First-principles data

r²SCAN+rVV10 run on V3Sb4 (Fmmm) finished: largest atomic magnetic moment = 0.69 μB, J_s = 0.00 T, absolute DOS spin polarization at E_F = 0.00 %, energy change from FM to the most stable non-FM ordering = -4.1 meV per magnetic atom
r²SCAN+U run on MnNiHTeO6 (P2_1, monoclinic) finished: largest atomic magnetic moment = 3.29 μB, J_s = 0.00 T, energy change from FM to the most stable non-FM ordering = -6.9 meV per magnetic atom
DFT-r2SCAN run on ZnCr2Ge (Fm-3m, cubic) finished: largest atomic magnetic moment = 3.42 μB, J_s = 0.00 T, absolute DOS spin polarization at E_F = 0.00 %, energy change from FM to the most stable non-FM ordering = -238 meV per magnetic atom
DFT-r2SCAN run on Cr9Cd3AsS15 (Pm, monoclinic) finished: largest atomic magnetic moment = 2.97 μB, J_s = 0.58 T, energy change from FM to the most stable non-FM ordering = 8 meV per magnetic atom
r²SCAN+U run on WCu3La4O12 (P6_3/mmc, hexagonal) (remark: the magnetic order is undecided) finished: largest atomic magnetic moment = 0.63 μB, J_s = 0.04 T, energy change from FM to the most stable non-FM ordering = -39 meV per magnetic atom
DFT-r2SCAN run on hollandite Cr4KO8 finished: largest atomic magnetic moment = 1.94 μB, J_s = 0.75 T, absolute DOS spin polarization at E_F = 100 %, energy change from FM to the most stable non-FM ordering = 10 meV per magnetic atom [experiment: saturation moment per atom 0.68 μB]
HSE06+D3 run on CoCrF7 (C2/m) finished: largest atomic magnetic moment = 3.19 μB, J_s = 0.00 T, energy change from FM to the most stable non-FM ordering = -45 meV per magnetic atom
r²SCAN+rVV10 run on HfSc2MnSe6 (P-31m, trigonal) finished: largest atomic magnetic moment = 4.34 μB, J_s = 0.00 T, energy change from FM to the most stable non-FM ordering = -19 meV per magnetic atom
r²SCAN+U run on V2Mg3O5 (Immm, orthorhombic) finished: largest atomic magnetic moment = 2.18 μB, J_s = 0.00 T, energy change from FM to the most stable non-FM ordering = -256 meV per magnetic atom
r²SCAN+U run on Gd2CuO4 (I4/mmm) finished: largest atomic magnetic moment = 6.85 μB, J_s = 0.00 T, energy change from FM to the most stable non-FM ordering = -59 meV per magnetic atom
r²SCAN+rVV10 run on SnCr2Te5 (P2_1/m, monoclinic) finished: largest atomic magnetic moment = 3.28 μB, J_s = 0.00 T, absolute DOS spin polarization at E_F = 0.00 %, energy change from FM to the most stable non-FM ordering = -4 meV per magnetic atom
DFT-r2SCAN run on Al3FeN4 (P3m1, trigonal) finished: largest atomic magnetic moment = 3.32 μB, J_s = 0.00 T, energy change from FM to the most stable non-FM ordering = -564 meV per magnetic atom
DFT-r2SCAN run on NiV2SbPo (P-6m2, hexagonal) finished: largest atomic magnetic moment = 2.42 μB, J_s = 0.00 T, absolute DOS spin polarization at E_F = 0.00 %, energy change from FM to the most stable non-FM ordering = -140 meV per magnetic atom
DFT-r2SCAN run on V2GaN (P63/mmc) finished: largest atomic magnetic moment = 0.81 μB, J_s = 0.00 T, absolute DOS spin polarization at E_F = 0.00 %, energy change from FM to the most stable non-FM ordering = -10.4 meV per magnetic atom
DFT-r2SCAN run on SnGaTi (P1, triclinic) finished: largest atomic magnetic moment = 0.68 μB, J_s = 0.00 T, absolute DOS spin polarization at E_F = 0.00 %, energy change from FM to the most stable non-FM ordering = -11 meV per magnetic atom
DFT-r2SCAN run on Mn2V (I4/mmm, tetragonal) finished: largest atomic magnetic moment = 3.41 μB, J_s = 0.00 T, absolute DOS spin polarization at E_F = 0.00 %